Computed values

When C4N5S3 (P-1) is calculated with r2SCAN+D3(BJ)-ATM, the density of states within about 0.4 eV of the Fermi level is 0.185 states/eV per atom.
We ran r2SCAN+SOC on YTi3N4 (P6_3/mmc) and found that its density of states within about 0.4 eV of the Fermi level is 0.369 states/eV per atom.
When Pd5Ag2Cu2Sn3 (Imm2) ([001] axis strained uniaxially by +1.2%) is calculated with DFT (PBEsol), the density of states within about 0.4 eV of the Fermi level is 0.379 states/eV per atom, the energy relative to the unstrained cell is 0.318 meV/atom and the uniaxial stress, positive in tension is 0.690 GPa.
When Nb3Mo2CrC2N4 (Cm) is calculated with HSE12s, the density of states within about 0.4 eV of the Fermi level is 0.231 states/eV per atom.
When ordered Sn0.5Ge0.4375Si0.0625 (P3m1) ((11-20) in-plane biaxial strain of +1.5%, no out-of-plane cell relaxation) is calculated with DFT (PBEsol), the density of states within about 0.4 eV of the Fermi level is 0.165 states/eV per atom, the energy relative to the unstrained cell is 4.375 meV/atom and the mean in-plane stress, positive in tension is 1.733 GPa.
We ran AM05 on Co3PtPd (R3m) (spins alternating (11-20) planes) and found that its density of states within about 0.4 eV of the Fermi level is 1.997 states/eV per atom and its largest spin moment on one atom is 1.685 μB.
We ran DFT (PBEsol) on MnCo2Ni9 (P4/mmm) and found that its density of states within about 0.4 eV of the Fermi level is 1.252 states/eV per atom, its spin polarisation near the Fermi level is -54.56 % and its largest spin moment on one atom is 3.157 μB.
When SrCaPd2CuGe3 (P1) ([001] axis strained uniaxially by +1%) is calculated with hybrid DFT (HSE06), the density of states within about 0.4 eV of the Fermi level is 0.407 states/eV per atom, the energy relative to the unstrained cell is 0.486 meV/atom and the uniaxial stress, positive in tension is 0.630 GPa.